Substitutional tin on the tantalum site (SnTa) in tantalum aluminum carbide Ta2AlC in P6_3/mmc, hexagonal was studied in DFT (r2SCAN), where its Sn magnetic moment equals 0 μB, its relaxation volume ΔV_rel equals 6.1 Å3, its shortest Sn-Al interatomic distance equals 2.66 Å, its shortest Sn-C interatomic distance equals 2.84 Å and its shortest Sn-Ta interatomic distance equals 3.15 Å.